orthorhombic La₃Ni₃Ge₂ [Cmcm, no. 63] by hybrid DFT (HSE06) → calculated energy band gap 0.0 eV